Simulation summary

bare C54-TiSi2(001) vs. a-SiO2 (4.1 OH/nm²), initial uptake of tricarbonyl(trimethylenemethane)ruthenium after the inhibitor 3-hexyne (100 Pa; a full layer wherever it stays), precursor pressure at the surface 10 Pa by transition-state theory on rev-vdW-DF2//r²SCAN+rVV10 (no better than guessing on published processes) (remark: this method missed its lab check on sticking probabilities; first steps on ideal surfaces, not a film's selectivity; one patch of a glass that a learned potential made; the limits are for a further step that takes 1 s or no time; the reference surface relaxed to a lower form; the slab has a lower form; this approach missed its lab check on selectivity; uptake on TiSi2(001) is rough) → lower-bound log₁₀ uptake-rate ratio, TiSi2(001)/SiO2, at 150 °C -14.4, lower-bound log₁₀ uptake-rate ratio, TiSi2(001)/SiO2, at 250 °C -14.5, lower-bound log₁₀ uptake-rate ratio, TiSi2(001)/SiO2, at 350 °C -14.3, upper bound of the log10 uptake-rate ratio of TiSi2(001) to SiO2 at 150 °C -11.7, upper bound of the log10 uptake-rate ratio of TiSi2(001) to SiO2 at 250 °C -7.4, upper bound of the log10 uptake-rate ratio of TiSi2(001) to SiO2 at 350 °C -4.3